Si: the Si(001) surface with 2 Sn and 1 H added, structure e0055c; PBEsol; ΔE vs. initial structure 0.50 eV